| Crystal | Symmetry | System | Functional | Remark | Result |
|---|---|---|---|---|---|
| Cd4MgSTe4 | R3m | - | r2SCAN | - | electron effective mass 0.15 m_e |
| Cu2Te2S | C2/m | +3% biaxial strain parallel to (001) | PBEsol | without LO-TO splitting | highest zone-center phonon 279 cm-1 |